Formula, Symmetry, Theory, Magnetic moment [μB per atom]
Si3As2Se3, "P21, No. 4", r²SCAN+rVV10, 0.00